{"formula": "PdPt3Ni4Ge2Ti2", "sg": "I4mm", "xc": "r2SCAN", "remark": "doubtful: the cell and its end members may not have kept one structure", "enthalpy of mixing ΔH_mix from the P4mm end members Pd2Ni2GeTi and Pt2Ni2GeTi [meV/atom]": -21.21}